First-principles data

HSE06 hybrid DFT run on O on N's site with added H near the interface of Si3N4 on the polar faces of GaN, 3.9 Å into the GaN from interface 1, the Ga face, (0001), of GaN against Si3N4 (remark: one site in one model; this method missed its lab check) finished: energy of the +2/0 transition level relative to the valence-band edge of GaN = 2.13 eV